| Compound | Symmetry | Case | Functional | Result |
|---|---|---|---|---|
| titanium tungsten oxide (TiWO$_{5}$) | No. 107 | - | HSE06 | theoretical electronic band gap 2.04 eV |
| Cd$_{6}$S$_{3}$Se$_{2}$Te | No. 8 | +0.8% uniaxial deformation along [010] | Stillinger-Weber (force field) | volume 27.3 Å3/atom |